crystal & theory & remark & hole barrier [eV] \\
\hline
Pb3Mo on top of ZrO2 & r2SCAN with HSE06 band edges & a learned potential made the glass; doubtful & 3.746 \\
amorphous Hf0.6Ge0.4O2 on GaN & r2SCAN with hybrid band edges & a learned potential made the glass & 1.443 \\
interface between Lu2Zr2O7 and GaN & r2SCAN with hybrid band edges & a learned potential made the glass & 1.139 \\
crystalline CrRu on amorphous HfO2 with 4.5 O/nm² between them & r2SCAN with HSE06 band edges & a learned potential made the glass; doubtful & 3.363 \\
crystalline Ru3Zr on top of HfO2, interfacial oxygen 2 nm⁻² & r2SCAN with HSE06 band edges & a learned potential made the glass; doubtful & 3.76 \\
crystalline Pt3Ti on top of ZrO2, interfacial oxygen 7 nm⁻² & r2SCAN with HSE06 band edges & a learned potential made the glass; doubtful & 2.564 \\
interface between Ca0.8Zr0.2O1.2 and GaN & r2SCAN with hybrid band edges & a learned potential made the glass & 0.633 \\
interface between Ba0.6Sc0.4O1.2 and GaN & r2SCAN with hybrid band edges & a learned potential made the glass & 0.196 \\
Ta2B(101)/Bi2Se3O10(110) stack & r2SCAN+rVV10 with HSE06 band edges & this method failed a lab check: a barrier's change between two metals on one substrate & 2.42 \\
largely disordered AlNi on top of HfO2, interfacial oxygen 2 nm⁻² & r2SCAN with HSE06 band edges & a learned potential made the glass; doubtful & 4.128 \\
interface between Sc0.9Ca0.1O1.45 and 4H-SiC & r2SCAN with hybrid band edges & a learned potential made the glass & 2.318 \\
crystalline Ta3TiN4 on top of ZrO2, interfacial oxygen 2 nm⁻² & r2SCAN with HSE06 band edges & a learned potential made the glass; doubtful & 4.087 \\
largely disordered Pt3Zr on top of ZrO2, interfacial oxygen 4.5 nm⁻² & r2SCAN with HSE06 band edges & a learned potential made the glass; doubtful & 2.998 \\
amorphous Zn0.7Y0.3O0.7N0.3 on 4H-SiC & r2SCAN with hybrid band edges & a learned potential made the glass & 1.014 \\
NbNi on top of Al2O3 & r2SCAN with HSE06 band edges & a learned potential made the glass; doubtful & 4.471 \\
amorphous Al0.8Si0.2O1.6 on GaN & r2SCAN with hybrid band edges & a learned potential made the glass & 1.208 \\